- monoclinic ZrO2 (P21/c), Ta on Zr's site next to interstitial H, charge +1, spin 1/2, about C1 symmetry, nucleus: O with 1 Ta at 2.09 Å and 3 Zr at 2.17 to 2.28 Å, 2.09 Å from the atom with the most spin: DD-PBE0 on HSE06 geometries (remark: this charge is never the stable one) isotropic ¹⁷O HFCC -0.36 MHz, anisotropic ¹⁷O hyperfine coupling constant b (A∥ = a + 2b) -7.35 MHz, ¹⁷O nuclear quadrupole coupling e²Qq/h -1.27 MHz, atomic spin population (Voronoi partitioning) 0.062 electrons
- the reaction CH3OH* + F* → CH3O* + HF* on Mo(321) precovered with 10.8 F per nm², 1.11 nm² cell: optB88-vdW//rev-vdW-DF2 (remark: not checked against measurements) energy of reaction with all species adsorbed separately -0.13 eV
- NaCl-type AlN with 4.17% Sr and 4.17% Si substitution on the cation sublattice, 0 GPa, Al44Sr2Si2N48 quasirandom supercell, single configuration: r2SCAN+rVV10 effective coordination number of aluminum 5.8, average bond distance of Al to its bonded neighbors 2.028 angstrom, effective coordination number of silicon 6.0, average bond distance of Si to its bonded neighbors 1.954 angstrom, effective coordination number of strontium 6.0, average bond distance of Sr to its bonded neighbors 2.289 angstrom
- gaseous NbMe4, name: tetramethylniobium: binary-encounter-Bethe (BEB) theory on G0W0 levels//ωB97X-D3(BJ) (remark: not checked against measurements) total electron-impact ionization cross section at 50 eV 19.4 Å², total electron-impact ionization cross section at 70 eV 20.1 Å², total electron-impact ionization cross section at 100 eV 19.2 Å², total electron-impact ionization cross section at 200 eV 14.8 Å², total electron-impact ionization cross section at 500 eV 8.52 Å², total electron-impact ionization cross section at 1000 eV 5.12 Å²
- polar o-phase Hf0.5Zr0.5O2 (Pca21, No. 29) with anion-site fractions of 3.12% N and 3.12% F, 0 GPa, Hf16Zr16O60N2F2 quasirandom supercell, single configuration: LDA ⟨ε^S⟩, static relative permittivity 22.4, εa at fixed strain (static, long axis) 20.0, ε22^S (static) 23.9, εc at fixed strain (static, polar axis) 23.3
- Ge on Si's site near the interface of pseudomorphic Si0.75Ge0.25 on Si(001), 3.4 Å into the Si from interface 1, at a site bonded to 4 Si, Fermi level at the VBM of Si0.75Ge0.25, against Ge and Si: HSE06 (remark: one site in one model; not checked against measurements) formation energy (q = 0) 0.04 eV
- gas-phase dissociative ionization e⁻ + MgPhCl → MgPh + Cl⁺ + 2 e⁻: ωB97M-V//ωB97X-D3(BJ) (remark: not checked against measurements) Eth (thermochemical, 0 K) 17.89 eV
- amorphous indium-gallium oxide (1:1 In:Ga), In atom (bonded to 6 O at 2.06 to 2.29 Å), defect-free, melt-quenched sample 7: r2SCAN (remark: such values missed their lab check, which had only other elements; a learned potential made the glass) ¹¹⁵In quadrupolar coupling constant C_Q 72 MHz, quadrupole asymmetry parameter η 0.58